Simulation summary

r2SCAN ΔSCF on HSE06 geometries predicts that a Zr atom (bonded to 7 O at 2.10 to 2.27 Å; 2.8 Å from the defect's centre; 4.1 Å into the orthorhombic Hf0.5Zr0.5O2 from the interface) at interstitial H (charge +1; 3.9 Å into the orthorhombic Hf0.5Zr0.5O2 from the interface) in a stack of o-Hf0.5Zr0.5O2(100)/a-SiO2 heterostructure (remark: atoms' shifts narrowly missed their lab check; one small model of the interface; the alloy is an ordered stand-in) has a Zr 3d binding energy shift with respect to the same atom without the defect of 0.19 eV.